Computed values

crystal, symmetry, theory, atomic volume [Å3/atom]
CdInGaTe4, #82, HSE06 hybrid DFT, 34.3